Computed values

## GeSi<sub>4</sub> (space group C2/m), (100)-oriented surface, slab thickness 11.3 Å, H-passivated
DFT-LDA results
electron affinity: 3.87 eV

## HfAlN<sub>2</sub>F (space group P-6m2), (11-20)-oriented surface, film thickness 8.3 Å
PBE0@PBE results
electron affinity: 2.72 eV

## MoSSe (space group Imm2), freestanding sheet, layer count 2
optB88-vdW results
electron affinity: 4.27 eV

## InBiSb<sub>2</sub>Te<sub>6</sub> (space group Cm), freestanding sheet, 1 monolayer
DFT-LDA results
remark: doubtful
electron affinity: 4.93 eV

## chalcopyrite CuGaSe2 (space group I-42d), (110) surface, 8.0 Å film
PBE+D3 results
electron affinity: 4.16 eV
measured: CuGaSe2 (I-42d): electron affinity = 4 eV

## NbTaO<sub>5</sub> (space group P2<sub>1</sub>/m), (010)-oriented surface, film thickness 9.6 Å
r2SCAN+D3(BJ)-ATM results
electron affinity: 3.91 eV

## SnGeSb4Te8 (space group Cm), sheet, 1 layer
rVV10 results
remark: doubtful
electron affinity: 4.54 eV

## Ga3P2As (space group Imm2), (100) surface, 7.8 Å film
PBEsol+D3 results
electron affinity: 4.08 eV

## SnGe (space group F-43m), (110) surface, 10.8 Å film, hydrogen-capped
DFT-LDA results
electron affinity: 4.16 eV

## Al<sub>2</sub>CS (space group R-3m), (11-20)-oriented surface, film thickness 9.6 Å
DFT (PBEsol) results
electron affinity: 4.65 eV

## AlBN<sub>2</sub> (space group Pmc2<sub>1</sub>), (010)-oriented surface, film thickness 5.0 Å
DFT-LDA results
electron affinity: 3.39 eV

## zinc-blende SiGe, (110)-oriented surface, slab thickness 5.9 Å, H-passivated
DFT (PBEsol) results
electron affinity: 3.25 eV

## rock-salt LiCl, (001)-oriented surface, film thickness 15.4 Å
PBE+D3 results
electron affinity: 0.55 eV

## BiBr<sub>3</sub> (space group P-31m), freestanding sheet, 1 monolayer
HSE03 results
electron affinity: 4.14 eV

## MoWSe<sub>2</sub>Te<sub>2</sub> (space group Pm), freestanding sheet, 1 monolayer
HSE06 hybrid DFT results
electron affinity: 3.45 eV

## AlN (space group F-43m), (110) surface, 10.9 Å film
RPBE results
electron affinity: 2.98 eV
measured: AlN (P63mc): electron affinity = 1.9 eV

## GaAlNP (space group P3m1), (11-20) surface, 5.2 Å film
DFT (PBEsol) results
electron affinity: 4.21 eV

## Ga<sub>2</sub>InPAs<sub>2</sub> (space group P3m1), (11-20)-oriented surface, film thickness 8.2 Å
r2SCAN meta-GGA results
electron affinity: 3.79 eV

## Sb<sub>2</sub>Se<sub>2</sub>Te, neutral Va<sub>Se</sub> defect (3-fold site) in a sheet, 35-atom simulation cell, biaxially strained in-plane by -1.5%
HSE06@PBE results
remark: doubtful
electron affinity: 4.32 eV

## γ-SnF<sub>2</sub>, (001)-oriented surface, film thickness 8.2 Å
DFT (PBE) results
electron affinity: 1.72 eV

## Sc3AlN4 (space group R-3m), (11-20) surface, 7.8 Å film
DFT (PBE) results
electron affinity: 3.12 eV

## InTe (space group R3m), freestanding sheet, 1 monolayer
PBEsol+D3(BJ) results
electron affinity: 3.64 eV

## GeSc2SeTe3 (space group Imm2), (010) surface, 8.7 Å film
HSE06 hybrid DFT results
electron affinity: 3.84 eV

## GeSiO<sub>4</sub> (space group I4<sub>1</sub>md), (110)-oriented surface, film thickness 4.3 Å
PBE0@PBE results
electron affinity: 4.65 eV